Simulation summary

compound	space group	method	result
Sr$_3$B$_6$O$_{13}$H$_2$	P-1, No. 2	DFT-r2SCAN	elastic tensor component C$_{45}$ 2.4 GPa; elastic tensor component C$_{46}$ 4.4 GPa; elastic tensor component C$_{56}$ -7.2 GPa
Hf3Fe2Ru	P4/mmm	DFT-r2SCAN	elastic tensor component C$_{11}$ 344 GPa; elastic tensor component C$_{12}$ 89.4 GPa; elastic tensor component C$_{13}$ 85.6 GPa; elastic tensor component C$_{33}$ 354 GPa; elastic tensor component C$_{44}$ 70.4 GPa; elastic tensor component C$_{66}$ 79.2 GPa
MnW$_2$VB$_4$	Pmm2, No. 25	DFT-r2SCAN	elastic tensor component C$_{44}$ 219 GPa; elastic tensor component C$_{55}$ 209 GPa; elastic tensor component C$_{66}$ 262 GPa
SnMgF$_6$	Fm-3m, No. 225	DFT-r2SCAN	elastic tensor component C$_{11}$ 202 GPa; elastic tensor component C$_{12}$ 22.3 GPa; elastic tensor component C$_{44}$ 22.7 GPa
Mn$_3$Sb$_4$N$_4$H$_{10}$O$_2$S$_8$	P-1, No. 2	r²SCAN+rVV10	elastic tensor component C$_{11}$ 43.3 GPa; elastic tensor component C$_{12}$ 15.8 GPa; elastic tensor component C$_{13}$ 18.8 GPa; elastic tensor component C$_{22}$ 74.1 GPa; elastic tensor component C$_{23}$ 24.6 GPa; elastic tensor component C$_{33}$ 56.2 GPa
C$_{10}$H$_{12}$N$_2$O$_7$	P1, No. 1	r²SCAN+rVV10	elastic tensor component C$_{45}$ 0.0 GPa; elastic tensor component C$_{46}$ -7.0 GPa; elastic tensor component C$_{56}$ 1.1 GPa
Fe$_2$VTaSb$_2$	Pm, No. 6	DFT-r2SCAN	elastic tensor component C$_{44}$ 56.7 GPa; elastic tensor component C$_{55}$ 59.2 GPa; elastic tensor component C$_{66}$ 109 GPa; elastic tensor component C$_{15}$ 0.4 GPa; elastic tensor component C$_{25}$ -1.3 GPa; elastic tensor component C$_{35}$ -1.0 GPa
Rh$_3$V$_{13}$	Amm2, No. 38	DFT-r2SCAN	elastic tensor component C$_{44}$ 102 GPa; elastic tensor component C$_{55}$ 66.2 GPa; elastic tensor component C$_{66}$ 72.1 GPa